Compound & System & Functional & Remark & ΔE_ads per NH3 vs. the bare slab (exothermic if negative) [eV] \\
\hline
a free-standing (100) film of 8 cation layers cut from tetragonal (P42/nmc) ZrO2 & indexed on a 3.6 × 3.6 × 5.2 Å cell, with 1 NH3 taken up on each face per 37 Å² cell & PBEsol on r²SCAN+rVV10 geometries & not checked against measurements; it may have no barrier to the lower form; rough, as the bare film leaves this phase; only metastable & -0.601 \\